We ran r2SCAN+U on AgNiF3 in Pnma and found that its energy above hull is 0.0 meV/atom and its density is 6.11 g/cm³.